Simulation summary

BaZnF5 [C2/c] | DFT-PBEsol (remark: without LO-TO splitting) | highest Γ-point phonon frequency: 533 cm⁻¹